Calculations on rock salt ILi with r²SCAN+D4 yield a highest Γ phonon frequency (with NAC) of 281 cm-1 and an ω$_{LO}$(q → 0) of 281 cm-1.